BaCaZnBi2 (#36), (100) face, 7.1 Å thick film; HSE06 hybrid DFT; γ_surf 0.61 J/m²
MgRh2In (#225), (110) face, 6.6 Å thick film; GGA-PBEsol; γ_surf 1.73 J/m²
BaSrGe2 (Pmc21), (010) surface, 6.3 Å film; HSE06 hybrid DFT (remark: doubtful: it includes the strain energy of another functional's geometry); γ_surf 0.58 J/m²
LaFe2Si (#160), (11-20) face, 7.8 Å thick film; mBEEF (remark: doubtful: it includes the strain energy of another functional's geometry); γ_surf 1.37 J/m²
GeSiO4 (P21/c), (001) surface, 4.7 Å film; SevenNet-l3i5+D3(BJ) (machine-learned potential); γ_surf 1.23 J/m²
PtCu8 (#139), (001) face, 3.6 Å thick film; GGA-PBEsol; γ_surf 1.86 J/m²
ordered Ga0.4Al0.6P (#5), (100) face, 12.9 Å thick film; PBEsol+D3(BJ) (remark: doubtful: it includes the strain energy of another functional's geometry); γ_surf 1.87 J/m²
PtAu3In2 (C2/m), (100) surface, 12.7 Å film; r2SCAN meta-GGA; γ_surf 0.92 J/m²